Simulation summary

[rev-vdW-DF2] NH3/Rh(211) with 1.7 acac nm⁻² preadsorbed, 1.78 nm² cell, acac: acetylacetonate: shortest N–Rh bond length between adsorbate and surface = 2.13 Å, longest intra-adsorbate N-H bond length = 1.04 Å